| compound | space group | functional | result |
|---|---|---|---|
| VS | Cmcm | r²SCAN | direction-averaged coefficient of linear thermal expansion (CLTE) at 300 K 10.1 ×10⁻⁶ K⁻¹; mean αL (300–1000 K) 11.1 ×10⁻⁶ K⁻¹; full-QHA average linear expansion coefficient α at 300 K 10.5 ×10⁻⁶ K⁻¹; mode-averaged Grüneisen parameter ⟨γ⟩ at T = 300 K 1.22; thermal pressure slope αV·KT at 300 K 2.8 MPa/K; zero-point volume expansion 0.65 % of volume |
| Sr2MnGaTe5 | Cmc21 | r2SCAN+rVV10 | F_vib including zero-point energy at 50 K 18 meV atom⁻¹; F_vib including zero-point energy at 100 K 11 meV atom⁻¹; F_vib including zero-point energy at 200 K -19 meV atom⁻¹; F_vib including zero-point energy at 298 K -61 meV atom⁻¹; F_vib including zero-point energy at 600 K -232 meV atom⁻¹; F_vib including zero-point energy at 1000 K -519 meV atom⁻¹ |